Simulation summary

Compound; Symmetry; Method; Result
cubic Be1 Rh2 Ti1; Fm-3m; r2SCAN; "electron transport relaxation time τtr at 300 K (Drude model, r2SCAN, incl. any SOC correction) 99.0 fs; ρph(77 K) from Ziman's resistivity formula 1.23 μΩ·cm; ħω_p (r2SCAN, incl. any SOC correction) 2.20 eV; phonon-limited TCR at 300 K (r2SCAN, including any SOC correction) 0.395 % per K; r2SCAN electrical resistivity anisotropy ratio (max/min, including any SOC correction) 1.00; electrical resistivity due to phonon scattering at 300 K in the direction of highest conductivity (r²SCAN plus any spin-orbit coupling correction) 10.22 μΩ·cm"
1T-titanium ditelluride; P-3m1; the Boltzmann equation for a metal (on r2SCAN's electron-phonon coupling, with PBEsol's spin-orbit correction); "electron transport relaxation time τtr at 300 K (Drude model, r2SCAN, incl. any SOC correction) 10.0 fs; ρ_max/ρ_min over crystal directions 9.86; phonon contribution to the resistivity at T = 300 K along the best-conducting axis 67.79 μΩ·cm"